{"formula": "polar o-ZrO2 with 18.8% of the cations replaced by Gd and 4.69% of the O sites left vacant as compensation", "case": "zero pressure, one Zr26Gd6O61 SQS", "xc": "HSE06 on r2SCAN+rVV10 geometries", "remark": "not checked against measurements; the polar phase is strongly distorted; a more distorted form of the stress-free polar phase is lower; 4f levels left out", "calculated bandgap energy (counting any defect levels) [eV]": 5.0}
{"formula": "cubic perovskite BaSnO3", "experiment": "band gap = 3.1 eV (perovskite)", "xc": "r2SCAN+rVV10", "remark": "this method missed its lab check", "calculated bandgap energy [eV]": 1.6}
{"formula": "tetragonal (P42/nmc) ZrO2 with Ga on 6.25% of the cation sites and compensating vacancies on 1.56% of the O sites", "case": "clamped to the polar phase's (111) plane at +1% biaxial strain, in its own lowest orientation, one quasi-random Zr30Ga2O63 cell", "xc": "HSE06 on r2SCAN+rVV10 geometries", "remark": "not checked against measurements", "calculated bandgap energy (counting any defect levels) [eV]": 5.5}
{"formula": "rutile TiO2", "case": "(001)-oriented film under +3% biaxial strain, space group I-4", "xc": "r2SCAN+rVV10", "remark": "not checked against measurements", "calculated bandgap energy [eV]": 2.4}
{"formula": "scandium-doped wurtzite GaN (45.8% of cation sites)", "case": "cell relaxed to zero stress, single Ga26Sc22N48 SQS, lowest-energy polarization inversion path found with no imposed uniformity, 48 f.u.", "xc": "HSE06 on r2SCAN+rVV10 geometries", "calculated bandgap energy (at the transition state) [eV]": 3.3}
{"formula": "Pca2₁ ZrO2 with 6.25% La on cation sites and compensating vacancies on 1.56% of O sites, dopants filling adjacent cation planes perpendicular to the b axis in turn", "case": "zero stress, Zr30La2O63 supercell, homogeneous switching via Pbcm with O atoms crossing the cation planes", "xc": "HSE06 on r2SCAN+rVV10 geometries", "calculated bandgap energy (at the transition state) [eV]": 4.7}
{"formula": "perovskite SrTiO3 with 2 Ta for Ti and 1 Sr vacancy in 8 formula units", "case": "lowest arrangement found, stress-free, space group P2", "xc": "HSE06 on r2SCAN+rVV10 geometries", "remark": "not checked against measurements", "calculated bandgap energy [eV]": 3.5}
{"formula": "a 5-layer stack of H-MoTe2 in AbA BcB CaC AbA BcB stacking", "case": "sites lettered from the bottom, anions in capitals", "xc": "HSE06 on r2SCAN+rVV10 geometries", "remark": "not checked against measurements", "calculated bandgap energy [eV]": 1.3}
{"formula": "wurtzite AlN doped with In (16.7% of all cation sites), with the dopants filling adjacent c-planes in sequence", "case": "stress-free Al40In8N48 supercell, lowest-barrier unconstrained polarization reversal pathway found in 48 f.u.", "xc": "HSE06 on r2SCAN+rVV10 geometries", "calculated bandgap energy (at the transition state) [eV]": 3.4}
{"formula": "a (001) superlattice of perovskite SrTiO3 and LaAlO3", "case": "3 and 1 cation planes in turn, stress-free, space group P4bm", "xc": "HSE06 on r2SCAN+rVV10 geometries", "remark": "not checked against measurements", "calculated bandgap energy [eV]": 3.4}
{"formula": "rutile TiO2 supercell (16 formula units) with 1 Y and 1 Ta substituting for Ti atoms", "case": "lowest in energy of the arrangements tried, relaxed to σ_ij = 0, Cm space group", "xc": "HSE06 on r2SCAN+rVV10 geometries", "remark": "not checked against measurements; the rutile cell can't hold a distortion that may lower it", "calculated bandgap energy [eV]": 3.4}
{"formula": "wurtzite AlN with Ca on 8.33% of the cation sites and O on 8.33% of the anion sites", "case": "stress-free, one quasi-random Al44Ca4N44O4 cell", "xc": "DFT-HSE06", "remark": "this method missed its lab check", "calculated bandgap energy (counting any defect levels) [eV]": 4.6}
{"formula": "polar o-HfO2 with 3.12% of the cations replaced by Sr and 1.56% of the O sites left vacant as compensation", "case": "film orientation (111), biaxial strain -1%, one Hf31SrO63 SQS, switching path: uniform, via tetragonal", "xc": "HSE06 on r2SCAN+rVV10 geometries", "remark": "the tetragonal structure is distorted", "calculated bandgap energy (at the transition state) [eV]": 5.7}
{"formula": "non-polar orthorhombic (Pbcn) HfO2 with Zr on 25% of the cation sites, with the dopants filling adjacent cation planes in turn, normal to the polar phase's a axis", "case": "Hf24Zr8O64 cell at its equilibrium lattice parameters", "xc": "DFT (LDA)", "calculated bandgap energy (counting any defect levels) [eV]": 4.7}
{"formula": "polar o-HfO2 with 12.5% of the cations replaced by Sc and 3.12% of the O sites left vacant as compensation", "case": "(111) film, biaxial strain ε = -2%, one quasi-random cation arrangement in a Hf28Sc4O62 cell", "xc": "r2SCAN+rVV10", "remark": "not checked against measurements", "calculated bandgap energy (counting any defect levels) [eV]": 4.4}
{"formula": "Ca-doped BaTiO3 perovskite (1 Ca replacing Ba per 8 f.u.)", "case": "relaxed to zero stress, R3m symmetry", "xc": "HSE06 on r2SCAN+rVV10 geometries", "remark": "not checked against measurements; functionals give different space groups", "calculated bandgap energy [eV]": 3.8}